rhombohedral Li2YBiS4 (R-3m, No. 166) | PBE | effective electron mass m_n* in the direction of lowest mass 0.211 m0 | electron effective mass in the heaviest direction 2.321 m0 | conduction-band density of states effective mass 0.408 m0 | splitting between the lowest and next conduction bands at the conduction band minimum 1.17 eV | hole effective mass in the lightest direction 0.951 m0 | m_h* along the heaviest direction 1.455 m0
orthorhombic ZnCrO4 (zinc chromate) (Cmcm, No. 63) | r²SCAN, of the electrons alone | linear birefringence 0.216 | refr. index 2.123
orthorhombic Dy5ZrS8 (Immm, No. 71) | PBEsol | modulus of elasticity in shear 46 GPa | E-modulus 115 GPa
tetragonal K2LaNb2O7 (I4/mmm, No. 139) | r²SCAN | formation enthalpy -2.9 eV/atom